GGA-PBEsol predicts that adsorbed atomic Si on the (111) surface of Cu (copper) (Fm$\bar{3}$m) (bulk-terminated (557) vicinal, 12.4 Å terraces, A step (square-microfacet close-packed step), step-bound Si, Si spacing 7.6 Å along the step, 2 foot + 2 edge + 1 terrace Cu neighbours) has a vertical position with respect to the bulk-terminated step edge (positive upward) of -0.25 angstrom, a lateral offset from the unrelaxed step edge toward the lower terrace of 1.96 angstrom and a closest Si-Cu contact of 2.33 angstrom. GGA-PBEsol predicts that the solute Mn on the (111) surface of Rh (rhodium) (Fm$\bar{3}$m) (substitutional Mn in the Rh edge row of a close-packed step (type B, triangular microfacet), Mn–Mn spacing 8.0 Å along the step, unreconstructed vicinal (332) with 12.3 Å terraces) has a vertical position with respect to the bulk-terminated step edge (positive upward) of -0.09 angstrom, a lateral offset from the unrelaxed step edge toward the lower terrace of -0.08 angstrom and a closest Mn-Rh contact of 2.57 angstrom. GGA-PBEsol predicts that adsorbed atomic O on the (111) surface of Ir (Fm-3m) (unreconstructed, with the B step (close-packed, with a triangular microfacet), on the vicinal (332) surface with terraces 12.5 Å wide, one O per 8.1 Å of step, with O at the step, in an fcc hollow, bonded to 2 Ir of the step's edge and 1 Ir of the terrace) has a vertical position with respect to the bulk-terminated step edge (positive upward) of 1.27 angstrom, a lateral offset from the unrelaxed step edge toward the lower terrace of -0.77 angstrom and a closest O-Ir contact of 2.04 angstrom. GGA-PBEsol predicts that the solute Ag on the (110) surface of W (tungsten) (Im$\bar{3}$m) (stepped (5 4 $\bar{1}$) surface without reconstruction, 11.6 Å terraces, step edges parallel to [1$\bar{1}$1] and decorated with Ag adatoms 8.2 Å apart) has a vertical position with respect to the bulk-terminated step edge (positive upward) of -0.01 angstrom, a lateral offset from the unrelaxed step edge toward the lower terrace of 2.54 angstrom and a closest Ag-W contact of 2.69 angstrom.